Q: What does HSE06 give for the (100) CuAg4 surface (#12) (9.4 Å thick film)?
A: The D(E) averaged from about 0.2 eV below to about 0.2 eV above EF is 0.233 states/eV per atom.

Q: What does r²SCAN give for a Cl-on-Br substitution in PbCs2GeBr6 (#139) (1 out of 18)?
A: The energy of substitution is -0.3 eV.

Q: What does HSE06 give for Ba2CaAl2P4 (C2/m)?
A: The theoretical largest energy gap near the Fermi level is 1.046 eV and the theoretical energy gap between occupied and unoccupied states is 1.046 eV.

Q: What does MACE-MPA-0 (machine-learned potential) give for a neutral Si vacancy in LuFe2Si2 (I4/mmm) (25-atom cell, from the pure elements)?
A: The E_f is 3.4 eV.

Task: estimate the r²SCAN result for RhPt3Cu12 (P4/mmm).
Answer: D(E) averaged from about 0.4 eV below to about 0.4 eV above EF 0.557 states/eV per atom

Task: estimate the GGA-PBEsol result for the (110) Pd2Cr3 surface (#139) (3.9 Å thick film).
Answer: D(E) averaged from about 0.2 eV below to about 0.2 eV above EF 1.148 states/eV per atom

Q: What does r²SCAN give for As substituting for Sb in LaSn2Sb (P4/mmm) (1 in 8)?
A: The energy of substitution is -0.1 eV.

Task: estimate the GGA-PBEsol result for the (100) AlNi2Pt6 surface (#12) (8.1 Å thick film).
Answer: magnetic moment per atom 0.2 Bohr magnetons per atom

Q: What does HSE06 give for a neutral Si-on-Ge antisite (site 2 of 3) in Sn3SiGe4 (Amm2) (32-atom cell)?
A: The D(E) averaged from about 0.4 eV below to about 0.4 eV above EF is 0.043 states/eV per atom.

Task: estimate the r²SCAN+rVV10 result for a Ge-on-Sn substitution (9-fold site) in Sn3Ga2Sr3 (#11) (1 out of 12).
Answer: energy of substitution 0.2 eV

Q: What does GGA-PBEsol give for the (010) AgFrS surface (#63) (13.7 Å thick film)?
A: The surface energy σ is 0.2 J/m².

Q: What does PET-OMat-S (machine-learned potential) give for the neutral P vacancy (site 2 of 4) in Al4InP4As (#44) (vs. pure elements, 30 atoms/cell)?
A: The E_f is 3.9 eV.

Q: What does HSE06 give for the (100) RuTi2B2 surface (#127) (8.7 Å thick film)?
A: The D(E) averaged from about 0.2 eV below to about 0.2 eV above EF is 0.477 states/eV per atom.

Task: estimate the GGA-PBEsol result for Nb2CSb (#166).
Answer: stiffness matrix element C13 144.8 GPa, stiffness matrix element C33 259.4 GPa, stiffness matrix element C44 38.73 GPa, Poisson's ratio (Hill) 0.369, longitudinal acoustic velocity (polycrystalline average) 5.410 km s⁻¹ and aggregate shear-wave velocity VS 2.464 km s⁻¹

Task: estimate the r²SCAN result for a Pb-on-As substitution in Fe2SrPAs (#107) (1 out of 5).
Answer: D(E) averaged from about 0.4 eV below to about 0.4 eV above EF 0.683 states/eV per atom

Task: estimate the r²SCAN-L result for GaAl4InSe5S (#8).
Answer: directional harmonic mean hole mass ⟨1/mh*⟩⁻¹ 0.484 m_0

Q: What does GGA-PBEsol give for a Hf-on-Zr substitution in ZrS (zirconium monosulfide) (#109) (1 out of 18)?
A: The energy of substitution is 0.3 eV.

Task: estimate the HSE06 result for the (10-10) Al3AgTa2 surface (#194) (4.5 Å thick film) (remark: doubtful: it includes the strain energy of another functional's geometry).
Answer: surface energy σ 2.3 J/m²

Task: estimate the HSE06 result for the (100) surface of Ni2AuCu (I-4m2) (3.7 Å film) (remark: doubtful).
Answer: magnetic moment per atom 0.5 Bohr magnetons per atom

Q: What does HSE06 give for the (11-20) AlCuTi surface (#187) (4.2 Å thick film)?
A: The D(E) averaged from about 0.2 eV below to about 0.2 eV above EF is 0.714 states/eV per atom.

Q: What does r²SCAN give for a sheet of Sn2O3 (R-3) (2 layers)?
A: The electron affinity (EA) is 2.5 eV.

Q: What does r²SCAN give for the neutral Sn self-interstitial in Sn5AuSb4 (#139) (30 atoms per supercell)?
A: The D(E) averaged from about 0.4 eV below to about 0.4 eV above EF is 0.456 states/eV per atom.

Q: What does GGA-PBEsol give for Ag4Pd5 (#139)?
A: The D(E) averaged from about 0.2 eV below to about 0.2 eV above EF is 0.540 states/eV per atom, the Voigt–Reuss–Hill shear modulus is 53.18 GPa, the aggregate Young's modulus Y (VRH) is 143.8 GPa, the stiffness matrix element C11 is 249.8 GPa, the stiffness matrix element C12 is 95.23 GPa and the stiffness matrix element C13 is 142.7 GPa.

Task: estimate the HSE06 result for the (110) facet of CrN (chromium nitride) (#87) (15.9 Å thick film).
Answer: D(E) averaged from about 0.2 eV below to about 0.2 eV above EF 0.435 states/eV per atom

Q: What does GGA-PBEsol give for Sn3Mg4 (#71)?
A: The D(E) averaged from about 0.2 eV below to about 0.2 eV above EF is 0.386 states/eV per atom.

Task: estimate the GGA-PBEsol result for Nb3Ti3GeSi2 (#189).
Answer: lowest zone-centre optic mode frequency (negative when imaginary) 128.1 cm-1

Q: What does HSE06 give for the neutral Ti vacancy (site 1 of 2) in Ti2HfSiO8 (#3) (vs. pure elements, 24 atoms/cell) (remark: doubtful: it includes the strain energy of another functional's geometry)?
A: The E_f is 15.4 eV.

Q: What does r²SCAN+SOC give for the (110) FeB-type zirconium monosilicide surface (8.3 Å thick film)?
A: The D(E) averaged from about 0.2 eV below to about 0.2 eV above EF is 0.450 states/eV per atom.

Q: What does HSE06 give for a Cd-on-Zn substitution (site 3 of 5) in InZn7Ca2 (#21) (1 out of 21)?
A: The D(E) averaged from about 0.4 eV below to about 0.4 eV above EF is 0.358 states/eV per atom.

Task: estimate the TPSS result for Bi2Sb4O8BrCl (#139).
Answer: conduction-band effective mass 0.28 m_0

Task: estimate the GGA-PBEsol result for MgIn2Te4 (magnesium indium telluride) (#40).
Answer: E_form -0.4 eV atom⁻¹

Q: What does r²SCAN give for Al2CuSc3 (#123)?
A: The stiffness matrix element C33 is 106.3 GPa, the stiffness matrix element C44 is 80.33 GPa, the Poisson's ratio (Hill) is 0.261, the longitudinal acoustic velocity (polycrystalline average) is 6.328 km s⁻¹, the aggregate shear-wave velocity VS is 3.601 km s⁻¹ and the elastic Debye temperature θD is 449.9 K.